DFT results

Crystal	Space group	System	Theory	Remark	Result
bond scission of adsorbed RuF5 that gives RuF4* and F* on ruthenium (0001)	-	-	harmonic transition-state theory on r²SCAN+rVV10//rev-vdW-DF2	the same calculation in rev-vdW-DF2 missed its lab check on barriers	log10(k_f/s⁻¹) at 200 °C 9.1; log10(k_f/s⁻¹) at 300 °C 9.9; log10(k_f/s⁻¹) at 400 °C 10.4; common logarithm of the rate constant of the back reaction in s⁻¹ per site, at 300 °C and unit coverages 5.5; common logarithm of the reaction probability per molecule striking the surface from the gas at 300 °C 0.0
Ta2N (ditantalum nitride)	P-31m	Cl interstitial (Cl_i), Cl takes a site of N and pushes that atom out, under 1 bar each of HCl and H2, if no compound forms	RPBE on rescaled r²SCAN geometries	not checked against measurements; the lowest interstitial has a host atom off its site, which may take a high barrier to reach	log10 of the equilibrium concentration of dissolved Cl in atoms per host atom at 100 °C -94.9; log10 of the equilibrium concentration of dissolved Cl in atoms per host atom at 400 °C -55.2; log10 of the equilibrium concentration of dissolved Cl in atoms per host atom at 800 °C -36.7
pristine Mo(110) compared to a-SiO2 with a surface OH density of 4.1 per nm²	-	initial uptake of MoO2Cl2 after the inhibitor 1,3-dimethylimidazol-2-ylidene (100 Pa; a full layer wherever it stays), precursor at 10 Pa	transition-state theory on r²SCAN+rVV10 (no better than guessing on published processes)	this method missed its lab check on sticking probabilities; first steps on ideal surfaces, not a film's selectivity; one patch of a glass that a learned potential made; the limits are for a further step that takes 1 s or no time; the slab has a lower form; this approach missed its lab check on selectivity; uptake on Mo(110) may be too high	log10 uptake-rate ratio, Mo(110) over SiO2, at 250 °C (lower bound) 0.0; upper bound of log_10(r_Mo(110)/r_SiO2), r = uptake rate, at 250 °C 2.2
reaction Ta(CH3)Br4* + H* → TaBr4* + CH4* on Al3Ta(110)	-	-	non-spin-polarized r²SCAN+rVV10//rev-vdW-DF2	the same calculation in rev-vdW-DF2 missed its lab check; these minima needn't be the lowest	forward activation energy from the local minimum immediately preceding the transition state 0.699 eV; transition-state energy relative to the local minimum just after it on the reaction path 1.937 eV
O-vacancy defect near the interface between HfO2 and Si(001)	-	0.3 Å into the amorphous HfO2 from interface 1, the upper (001) face of Si against HfO2, at a site bonded to 1 Hf + 2 Si, Fermi level at the VBM of Si, against O2 molecules	r2SCAN	one site in one model; a lower structure may be missing; not checked against measurements	defect formation energy in charge state +2 5.87 eV
B1 lutetium monosulfide	-	-	HSE06	not checked against measurements	ballistic conductance per unit area across the (001) plane 0.740 ×10¹⁵ S/m²; ballistic conductance per unit area across the (110) plane 0.811 ×10¹⁵ S/m²; ballistic conductance per unit area across the (111) plane 0.836 ×10¹⁵ S/m²; orientation-averaged ballistic conductance per unit area 0.799 ×10¹⁵ S/m²
Cl-covered Mo(100) at a coverage of 7.6 Cl atoms/nm², starting from the clean surface	-	removal of one surface atom as MoCl4(g), 0.79 nm² cell	r²SCAN+rVV10	not checked against measurements; an upper bound; r2SCAN+rVV10's magnetism here may be an artefact	removal energy at the easiest site found, with any ligands taken from the surface 8.58 eV
a-In–Ga–Zn–O with cation ratio In:Ga:Zn = 1:3:2	-	O atom (bonded to 1 In, 1 Ga and 1 Zn; 2.19 Å from the defect) at interstitial H (charge +1; as a hydroxyl; nearest metals Ga at 2.3 Å, Zn at 2.7 Å, In at 2.7 Å, Ga at 2.9 Å and In at 2.9 Å)	LAK on r²SCAN geometries	such values missed their lab check; a learned potential made the glass	¹⁷O C_Q 4.57 MHz